CrGa4 (Im-3m), (110) surface, ending in 2 Ga over CrGa2 and, on the other side, ending in CrGa2 over 2 Ga / r2SCAN meta-GGA / mean surface energy 1.65 J/m² / mean tensile surface stress averaged over directions -0.1 N/m
C14 SrMg2 (P63/mmc), (0001)-oriented surface, Sr termination above Mg and, on the other side, 3 Mg termination above Sr / r2SCAN meta-GGA / mean surface energy 0.67 J/m² / mean tensile surface stress averaged over directions 0.2 N/m
LaZn2InAl (I-4m2), (101)-oriented surface, Zn termination above Al and, on the other side, Zn termination above In / r2SCAN meta-GGA / mean surface energy 1.27 J/m² / mean tensile surface stress averaged over directions 1.4 N/m
Nb2RhPt (I4/mmm), (101)-oriented surface, Rh termination above Nb and, on the other side, Nb termination above Pt / r2SCAN meta-GGA / mean surface energy 2.71 J/m² / mean tensile surface stress averaged over directions 1.9 N/m
Ba4Y2Cu5FeO14 (Cmmm), (110)-oriented surface, Ba termination above CuO and O and, on the other side, O termination above O and YFe / r2SCAN meta-GGA / mean surface energy 1.19 J/m² / mean tensile surface stress averaged over directions 1.5 N/m
Ba4Cu3Ge20 (Pm-3n), (110)-oriented surface, BaCu termination above Ge and, on the other side, Ge termination above 2 Ge / r2SCAN meta-GGA / mean surface energy 0.80 J/m² / mean tensile surface stress averaged over directions 0.1 N/m
β-pyrochlore RbOs2O6, (100)-oriented surface, RbO4 termination above O and, on the other side, O termination above 2 Os / r2SCAN meta-GGA / mean surface energy 1.00 J/m² / mean tensile surface stress averaged over directions -0.3 N/m
LiCa2Si3 (Pnnm), (100) surface, ending in half a plane of Li over Ca and, on the other side, ending in half a plane of Li over Si / r2SCAN meta-GGA / mean surface energy 1.12 J/m² / mean tensile surface stress averaged over directions 0.8 N/m
Cu3Al (P4/mmm), (110) surface, ending in CuAl over 2 Cu and, on the other side, ending in 2 Cu over CuAl / r2SCAN meta-GGA / mean surface energy 1.81 J/m² / mean tensile surface stress averaged over directions 1.4 N/m
damiaoite (PtIn2), (100)-oriented surface, Pt termination above 2 In and, on the other side, 2 In termination above Pt / r2SCAN meta-GGA / mean surface energy 1.26 J/m² / mean tensile surface stress averaged over directions 0.0 N/m
Ta4CoP (P4/mcc), (110) surface, ending in half a plane of Ta over CoP and, on the other side, ending in half a plane of Ta over Ta and Ta / r2SCAN meta-GGA / mean surface energy 3.06 J/m² / mean tensile surface stress averaged over directions 2.2 N/m
LaNiCuAl (R3m), (10-11)-oriented surface, Al termination above Ni and, on the other side, Cu termination above La / r2SCAN meta-GGA / mean surface energy 1.44 J/m² / mean tensile surface stress averaged over directions 1.4 N/m
Ag2CdSnS4 (I-42m), (103)-oriented surface, S termination above Sn and, on the other side, Ag termination above S / r2SCAN+rVV10 / mean surface energy 0.57 J/m² / mean tensile surface stress averaged over directions 0.3 N/m
Ti3O (P312), (10-10)-oriented surface, Ti6O2 termination above Ti6O3 and, on the other side, Ti6O termination above Ti6O3 / r2SCAN meta-GGA / mean surface energy 2.31 J/m² / mean tensile surface stress averaged over directions 2.2 N/m
BaSr3Bi2O (I4mm), (107) surface, ending in half a plane of Sr over Bi / r2SCAN+rVV10 / mean surface energy 0.79 J/m² / mean tensile surface stress averaged over directions 0.1 N/m
CaFe2P2 (I4/mmm), (001)-oriented surface, Ca termination above P and, on the other side, P termination above 2 Fe / r2SCAN meta-GGA / mean surface energy 1.18 J/m² / mean tensile surface stress averaged over directions -0.2 N/m
DyFe4Al8 (I4/mmm), (110)-oriented surface, 2 Fe termination above 2 Al and, on the other side, 2 Al termination above 2 Al and DyFe2 / r2SCAN meta-GGA / mean surface energy 1.99 J/m² / mean tensile surface stress averaged over directions 0.8 N/m
Ba2F5 (Ibam), (011)-oriented surface, a half layer of F termination above Ba / r2SCAN meta-GGA / mean surface energy 0.49 J/m² / mean tensile surface stress averaged over directions 0.6 N/m
Ti5TaC5 (C2/m), (20-1)-oriented surface, Ti3C2 termination above Ti and, on the other side, Ti termination above TaC3 / r2SCAN meta-GGA / mean surface energy 2.05 J/m² / mean tensile surface stress averaged over directions 3.6 N/m
Ca5TeSe4 (I4/m), (110) surface, ending in CaTe over CaSe and, on the other side, ending in CaSe over CaSe and CaSe / r2SCAN+rVV10 / mean surface energy 0.73 J/m² / mean tensile surface stress averaged over directions 0.7 N/m
AgCu3In4Te8 (P1), (102) surface, ending in 2 Te over AgCuIn2 and, on the other side, ending in Te over Cu2In2Te2 / r2SCAN+rVV10 / mean surface energy 0.45 J/m² / mean tensile surface stress averaged over directions 0.4 N/m
PaPt5 (F-43m), (111) surface, ending in 3 Pt over Pt and, on the other side, ending in Pa over Pt / r2SCAN meta-GGA / mean surface energy 1.84 J/m² / mean tensile surface stress averaged over directions 1.9 N/m
normal spinel magnesium indium sulfide, (100)-oriented surface, a half layer of Mg termination above In2S4 / r2SCAN meta-GGA / mean surface energy 0.48 J/m² / filled surface states above valence top 0.37 eV / mean tensile surface stress averaged over directions 0.8 N/m
Hf5NiSn3 (P63/mcm), (10-11)-oriented surface, Sn termination above Hf and, on the other side, Hf2Ni termination above Sn / r2SCAN meta-GGA / mean surface energy 1.67 J/m² / mean tensile surface stress averaged over directions 2.7 N/m